DFT results

With RPBE//rev-vdW-DF2, we obtain for the reaction RhCp(CO)2* + H* → Rh(CO)2* + CpH* on Rh(111) precovered with 12.7 H per nm² (1.57 nm² cell) (remark: the barrier may be too high, as the path starts above the reactants' lowest state; no saddle was found on the path) an energy of the proposed path's top above the separately adsorbed reactants of 1.91 eV.